{"compound": "Ba2TiRuO6", "space_group": "P4/mmm", "system": "point defect Ti_Ba (q = 0), 30-atom simulation cell", "method": "DFT (PBEsol)", "spin polarization P close to the Fermi level [%]": 6.46}
{"compound": "Fe4Co2SnSi", "space_group": "P-4m2", "method": "PBEsol+DMFT", "largest local d moment surviving at long times in the paramagnet [μB]": 2.515, "maximum instantaneous local moment of a d shell [μB]": 2.717}
{"compound": "BaNiRuGe2", "space_group": "I-4m2", "system": "point defect Mn_Ru, site fraction 1/5", "method": "r²SCAN-L", "remark": "doubtful: it includes the strain energy of another functional's geometry", "substitution energy E_sub [eV]": 0.94}
{"compound": "In2S3", "system": "As substituting for S (site 3 of 3) in a sheet, 1 in 12", "method": "HSE06 hybrid DFT", "remark": "doubtful", "EA [eV]": 5.06}
{"compound": "(101) Hf4AlP surface", "space_group": "P4/mcc", "system": "6.1 Å thick", "method": "r2SCAN meta-GGA", "DOS within ~0.2 eV of EF [states/eV per atom]": 0.875}
{"compound": "Ti2Pt2SSe7", "space_group": "P3m1", "system": "point defect S_Se (q = 0) (site 2 of 7), 36-site supercell, all Δμ = 0 relative to the elemental phases", "method": "PET-OMat-S (machine-learned potential)", "remark": "doubtful: it includes the strain energy of another functional's geometry", "energy of formation [eV]": -0.21}
{"compound": "YSi2", "space_group": "P6/mmm", "system": "point defect Cu_Si, site fraction 1/16", "method": "r2SCAN meta-GGA", "length of lattice vector a [Å]": 4.048, "unit cell dimension c [Å]": 4.001, "average distance from the dopant site to its 3 nearest neighbors [Å]": 2.294, "lattice volume change on a per-atom basis [%]": -1.171}
{"compound": "AcTlSe2", "space_group": "R-3m", "method": "HSE06 hybrid DFT", "cell volume per atom [Å³/atom]": 34.7}